With r2SCAN+rVV10, we obtain for initially bare α-quartz SiO2(0001), closed by siloxane bridges, after adsorbing 4.9 HF per nm² (1.44 nm² cell) (remark: a rebuilt layer, which a real surface needn't reach; from a provisional projection) an ICOHP(F-Si), mean for added F bonded to 1 Si of -9.02 eV and a mean ICOBI per F–Si bond, added F with 1 Si neighbours of 0.67.
With r2SCAN+rVV10, we obtain for Si(111), with one H on each top Si atom, after adsorbing 5.2 HF per nm² (1.15 nm² cell) (remark: a rebuilt layer, which a real surface needn't reach; from a provisional projection) an ICOHP(F-Si), mean for added F bonded to 1 Si of -8.47 eV and a mean ICOBI per F–Si bond, added F with 1 Si neighbours of 0.68.
Calculations on Si3N4(0001) (β phase, starting termination 6.0 F/nm² and 6.0 NH/nm², then N → 3 F at 4.0 sites/nm²) (1.50 nm² cell) with r2SCAN+rVV10 (remark: a rebuilt layer, which a real surface needn't reach; from a provisional projection) yield an ICOHP(F-Si), mean for added F bonded to 1 Si of -9.02 eV and a mean ICOBI per F–Si bond, added F with 1 Si neighbours of 0.67.